Calculated properties

| compound | space group | system | theory | remark | result |
|---|---|---|---|---|---|
| rhombohedral Bi₈Te₃ | R3̄m, #166 | biaxially strained by -1.5% in the (0001) plane | mBEEF | - | volume 34.1 Å³ per atom |
| Ti4WMn5 | P4/mmm | - | rev-vdW-DF2 | doubtful: it includes the strain energy of another functional's geometry | formation energy -0.29 eV per atom |